Simulation summary

Calculations on the (0001) surface of LuAl23B48 in R-3m, No. 166 with DFT (PBEsol) yield an E_surf of 1.56 J m-2. With hybrid DFT (HSE06), we obtain for CsNd2CuSe4 in P2/m, No. 10 (remark: 4f levels left out) a calculated electronic band gap of 2.09 eV. With DFT (r2SCAN), we obtain for HfSb in Cmcm, No. 63 a volumetric mass density of 10.51 g/cm3, an E_compound − E_competing phases of 217 meV atom⁻¹, a cohesive energy of 4.89 eV atom⁻¹ and a Fermi-level density of states of 0.50 per eV per atom. Calculations on Sc6Sn2O in P-3m1, No. 164 with DFT (r2SCAN) (remark: the magnetic order is undecided) yield a total magnetic moment per atom of 0.54 Bohr magnetons per atom. With DFT (r2SCAN), we obtain for Mo3GaSi5 in C2, No. 5 a shear modulus μ of 161 GPa and a Young's modulus (Y) of 386 GPa. Calculations on Ca2AgCd3As4 in Pm, No. 6 with DFT (r2SCAN) yield a volume of 23.7 A^3/atom. Calculations on the (21-30) surface of Ba3Sc2Te2O12 in P-6m2, No. 187 with DFT (r2SCAN) (remark: may be polar) yield an E_surf of 0.88 J m-2. With DFT (r2SCAN), we obtain for the (211) surface of L21 Rh2TiSn a workfunction of 4.18 eV. Calculations on Cu3S2 in R-3m with DFT (PBEsol) yield a ΔH_f of -0.15 eV atom⁻¹. With r2SCAN+rVV10, we obtain for ScZr3Si4Te4 in P4mm, No. 99 an average surface energy of the equilibrium crystal shape of 0.53 J m-2, a Wulff area fraction of the main facet family of 69 %, a flatness of the equilibrium crystal shape of 4.55, a particle elongation (Gibbs–Wulff construction) of 1, a Wulff shape sphericity Ψ of 0.65 and a formation energy ΔE_f for a 5 nm crystallite of -0.760 eV atom⁻¹. Calculations on Li2CdSnSe4 in I-42m, No. 121 with r2SCAN+rVV10 yield a calculated electronic band gap of 1.68 eV. In experiments on Li2CdSnSe4 (orthorhombic), the band gap is 2.2 eV. With DFT (r2SCAN), we obtain for Sc7Ga(AsO4)8 in C2/m a total magnetic moment per atom of 0.00 Bohr magnetons per atom. Calculations on KTi3Sb4Te in P6/mmm with r2SCAN+rVV10 yield a shear modulus μ of 9 GPa and a Young's modulus (Y) of 25 GPa. Calculations on BaCuH in P6_3/mmc, No. 194 with DFT (r2SCAN) yield a volume of 22.5 A^3/atom. Calculations on Tm16BiTe26 in C2/m, No. 12 with r2SCAN+rVV10 yield a volumetric mass density of 7.18 g/cm3, an E_compound − E_competing phases of 29 meV atom⁻¹ and a Fermi-level density of states of 0.19 per eV per atom. Calculations on Ga2HfSe2S2 in R3m, No. 160 with DFT (r2SCAN) yield a calculated electronic band gap of 0.89 eV.